Calculated properties

Crystal; Space group; Case; Method; Remark; Result
PtAgHg₃Cu₃; Pmmm; -; r²SCAN-L; -; density of states within about 0.4 eV of the Fermi energy 0.313 states/eV per atom
SrRu2Ge2; I4/mmm; (101) surface, 7.9 Å film; r²SCAN; -; computed electronic band gap 0.00 eV
IrPt4Pd3; C2/m; Au substituting for Pd (next to 4 Pd and 8 Pt), 1 in 12; r²SCAN+D3(BJ)-ATM; -; density of states within about 0.4 eV of the Fermi energy 1.359 states/eV per atom
TlNi3O6; C2/m; -; GGA-PBEsol; -; density of states within about 0.2 eV of the Fermi energy 0.708 states/eV per atom
V₅Ga₃(100) surface; I-4m2; 9.1 Å slab; r²SCAN; -; density of states within about 0.2 eV of the Fermi energy 0.793 states/eV per atom
LuB2C; Pbam; -; SG4; doubtful: it includes the strain energy of another functional's geometry; enthalpy of formation -0.58 eV atom⁻¹
PtTe₂; Pa-3; neutral tellurium self-interstitial, supercell size: 24 atoms; revTPSS; -; computed HOMO-LUMO energy gap ΔE_HL 0.000 eV
CaCoSi(100) surface; P4/nmm; 9.7 Å slab; r²SCAN; -; E_surf 1.41 J/m²
Co₂AgAl(11-20) surface; P3m1; 4.0 Å slab; HSE; -; magnetization M 1.03 μB/atom
Hf₂TiSe₃Te₃; P3m1; substitutional bismuth on the tellurium site (site 1 of 3), site fraction 1/12; DFT-LDA; -; density of states within about 0.4 eV of the Fermi energy 0.342 states/eV per atom
V2Nb2C3Si; P3m1; -; HISS; -; density of states within about 0.4 eV of the Fermi energy 0.399 states/eV per atom
CaCu₂O₃; Pmmn; substitutional strontium on the calcium site, site fraction 1/8; r²SCAN+SOC; -; density of states within about 0.4 eV of the Fermi energy 0.267 states/eV per atom
La₂Co₃Ir; R-3m; -; r²SCAN+rVV10; -; atomic volume 16.3 Å3/atom
Ga₄Al₂BP₇; R3m; substitutional tin on the gallium site (site 4 of 4), site fraction 1/16; r²SCAN; doubtful; substitution energy 1.84 eV
BaHfAs₂; P6₃/mmc; neutral hafnium self-interstitial, pure-element reservoirs, 32-atom supercell; r²SCAN+D3(BJ)+SOC; doubtful: it includes the strain energy of another functional's geometry; E_f 1.85 eV
SrCdAsI; R-3m; nanosheet, 1L nanosheet; PET-OMat-S+D3(BJ) (machine-learned potential); -; cleavage energy E_cl 0.21 J/m²
FrPbBi(010) surface; Imm2; 10.8 Å slab; r²SCAN; -; computed electronic band gap 0.57 eV
laurionite-type BaHOI; -; -; r²SCAN; -; "length of lattice vector a 8.046 Å; lattice parameter b 4.510 Å; c-axis length 11.22 Å"
Ag₃AuCu₂Ga₄; Amm2; -; GGA-PBEsol; doubtful: it relaxed to a cell whose proportions differ from the given one's by over 8%; enthalpy of formation -0.04 eV atom⁻¹
HfZrSe2Te2; Cm; -; rev-vdW-DF2; -; atomic volume 27.7 Å3/atom
AuCd2GaO4; Aem2; -; TPSS; -; density of states within about 0.4 eV of the Fermi energy 0.253 states/eV per atom
YInO₃; P6₃cm; substitutional nickel on the indium site, site fraction 1/6; r²SCAN; doubtful; "net spin magnetisation per cell 3 μB; maximum local spin moment 1.989 μB"
PuS; Fm-3m; substitutional phosphorus on the sulfur site, site fraction 1/16; GGA-PBEsol; -; "length of lattice vector a 5.514 Å; doped-site bond distance d_avg, averaged over the 6 nearest neighbours 2.761 Å; ΔV/V (per-atom volumes) 0.400 %"
Hf₆PdIn₂; P-62m; neutral vacant indium site, pure-element reservoirs, 27-atom supercell; GGA-PBEsol; -; E_f 2.56 eV
Zr₂NbMoS₈; Imm2; neutral vacant sulfur site (site 4 of 4), pure-element reservoirs, 24-atom supercell; HSE; doubtful: it includes the strain energy of another functional's geometry; E_f 2.68 eV
CaZr₂Zn₆; P6/mmm; -; r²SCAN; -; density of states within about 0.4 eV of the Fermi energy 0.623 states/eV per atom
Co₃Ga₄(0001) surface; R-3m; 19.2 Å slab; DFT-LDA; -; work function Φ 4.95 eV
Sc₅Pt₄Sn; P4/mmm; substitutional hafnium on the scandium site (site 3 of 3), site fraction 1/20; OFR2; doubtful: it includes the strain energy of another functional's geometry; substitution energy 0.71 eV
Pt₂Ni₁₂Ge₇; P-6; substitutional gallium on the germanium site (site 1 of 3), site fraction 1/14; HSE; doubtful: it includes the strain energy of another functional's geometry; substitution energy 0.24 eV
ordered PtSe₁.₈Te₀.₂; P1; neutral vacant selenium site (site 2 of 9), pure-element reservoirs, 30-atom supercell; DFT-LDA; doubtful: it includes the strain energy of another functional's geometry; E_f 2.46 eV
Mg3Ge2; P43212; Ga substituting for Ge, 1 in 16; GGA-PBEsol; -; substitution energy 0.02 eV
Fe₄Al₃Si; P4/mmm; -; GGA-PBEsol; -; "length of lattice vector a 2.805 Å; c-axis length 11.32 Å"